DFT results

Mo2WTaSi8 [No. 35], at 6 GPa / DFT-PBE / density of states within about 0.4 eV of the Fermi level: 0.233 states/eV per atom
NaInO [No. 123] / DFT-PBE / density of states within about 0.4 eV of the Fermi level: 0.219 states/eV per atom
Fe5B2Si [No. 140] / DFT-PBE / density of states within about 0.4 eV of the Fermi level: 0.853 states/eV per atom / spin polarisation near the Fermi level: -40.27 % / largest spin moment on one atom: 2.085 μB
NaSbSTe [No. 25], at 6 GPa / r2SCAN+D3(BJ)-ATM (remark: doubtful) / density of states within about 0.4 eV of the Fermi level: 0.175 states/eV per atom